Crystal, Symmetry, Theory, Remark, Hole mass (harmonic mean over directions) [m_e]
RaBaSe2, R-3m, GGA-PBEsol, doubtful: two programs disagree under PBEsol, 0.454